Simulation summary

Formula & Space group & Theory & Remark & Energy relative to the R-3m structure [meV/atom] \\
\hline
tetragonal Ge$_2$Mg & I4/mmm, No. 139 & RPA@r²SCAN & doubtful: it includes the strain energy of another functional's geometry & 207.6 \\
CuAu-ordered GaInSb$_2$ & - & PBEsol+D3 & doubtful: it includes the strain energy of another functional's geometry & -91.88 \\
hexagonal disodium oxide & P6$_3$/mmc, No. 194 & HSE06 & doubtful: it relaxed to a cell whose proportions differ from the given one's by over 8% & 69.36 \\
1T-TiSe2 & P-3m1 & LDA & doubtful: it includes the strain energy of another functional's geometry & -9.63 \\
cubic zirconium ditelluride & Pa$\bar{3}$, No. 205 & rev-vdW-DF2 & - & 267.0 \\
orthorhombic Fe$_3$Ni & Cmmm, No. 65 & RPA@PBEsol & doubtful: it includes the strain energy of another functional's geometry & 19.15 \\
face-centered cubic hafnium & - & PET-MAD-S 1.6 (machine-learned potential) & - & 48.81 \\
tetragonal CaSe$_2$Y & P4/mmm, No. 123 & RPA@r²SCAN & doubtful: it includes the strain energy of another functional's geometry & -5.35 \\
BaRh2Sn & P63/mmc & LDA & doubtful: it includes the strain energy of another functional's geometry & 5.68 \\
SrAg3 & P63/mmc & r²SCAN+SOC & - & -18.19 \\
orthorhombic Ag$_5$Pt$_3$ & Cmmm, No. 65 & WC & doubtful: it includes the strain energy of another functional's geometry & 50.25 \\
CrFe3 & P4/mmm & PET-OMat-S (machine-learned potential) & - & -0.73 \\
tetragonal silver bismuth telluride & P4/mmm, No. 123 & HSE06 & doubtful: it includes the strain energy of another functional's geometry & 108.2 \\
cubic Cl$_6$CsV & F$\bar{4}$3m, No. 216 & r2SCAN & - & -5.40 \\
hexagonal Co$_3$Mn & P6$_3$/mmc, No. 194 & optB88-vdW & doubtful: it includes the strain energy of another functional's geometry & 10.30 \\